DFT results

We ran DFT-HSE06 on W(i) in zincblende ZnS (remark: a lower state may be missing; this method missed its lab check) and found that its max. stable charge state q is 3 e and its minimum stable charge state is -1 e.
When the reaction CH3CH(CH3)OH* → CH3C(CH3)OH* + H* on Mo(110) precovered with 2.7 CH2CHCH2 per nm² (1.12 nm² cell) is calculated with r2SCAN+rVV10//rev-vdW-DF2 (remark: the same calculation in rev-vdW-DF2 missed its lab check on clean surfaces' barriers), the activation energy from the adsorbed reactant is 1.21 eV, the apparent activation energy relative to the gas-phase reactant is 0.38 eV and the TS energy shift, covered minus clean surface, gas-referenced is 0.66 eV.
We ran LDA on r2SCAN+rVV10 geometries on a vacancy of O at the 180° domain wall on (010) in polar orthorhombic (Pca21) HfO2 (with the tetragonal pattern kept and the polar layers in register, charge +1, defect at (0.25, 0.75, 0.25) of the non-polar parent's cell, 3-fold O site, one defect per 53 Å² of wall, wall moving with oxygen staying in its cation tetrahedron) (remark: not checked against measurements; a lower form on the path isn't counted; uncorrected for its images' field, which can attract the wall; may be far too low, as this method favours a form midway through the step) and found that its activation energy of the single wall step that crosses the defect, taken in the easier direction is 0.007 eV and its energy barrier for the domain wall to step through the defect in the harder direction is 0.008 eV.
We ran transition-state theory on PBEsol on a single Co adatom on a 1-ML pseudomorphic Rh overlayer on Cu(111) (remark: not checked against measurements; the added element's arrangement is assumed; only a scale, as the barrier is under 3 kT) and found that its single-path hopping rate in the most favourable direction at 400 °C is 1.9e+11 s⁻¹.
When Co hopping between interstitial positions in ZrC in Fm-3m, #225 is calculated with DFT-r2SCAN, the QB(Co, TS) from Bader charge analysis is -0.05 e, the local magnetic moment on Co in the transition state is 0.91 Bohr magnetons, the defect relaxation volume in the saddle-point configuration is 16.4 Å3, the nearest cobalt-carbon distance at the transition state is 1.82 angstrom and the nearest cobalt-zirconium distance at the transition state is 2.14 angstrom.
We ran optB88-vdW//rev-vdW-DF2 on the reaction CO* → C* + O* on Ru/Si-terminated CsCl-type RuSi(110) precovered with 14.4 Si per nm² (in-plane cell area 0.97 nm²) (remark: not checked against measurements; an adsorbed state may be short-lived; the surface itself rearranges) and found that its ΔE_rxn (species adsorbed separately) is -2.27 eV.
When the tetragonal polymorph of ZrO2 (P42/nmc) with 6.25% of its cations replaced by Al, one cation plane normal to the polar phase's b axis being filled before the adjacent one is started, and 1.56% of its O sites left vacant to balance the charge (no external stress, supercell composition Zr30Al2O63) is calculated with HSE06 on r2SCAN+rVV10 geometries (remark: not checked against measurements), the theoretical bandgap energy (counting any defect levels) is 5.6 eV.
We ran DFT-PBEsol on F diffusion along the Σ19 (116)[1-10] symmetric tilt grain boundary in bcc W (remark: the same calculation in r2SCAN missed its lab check) and found that its F_W–V_W pair migration barrier along [1-10] is 1.96 eV, its F_W–V_W pair migration barrier along [33-1] is 3.37 eV, its interstitial F migration energy along [1-10] is 0.83 eV and its interstitial F migration energy along [33-1] is 3.21 eV.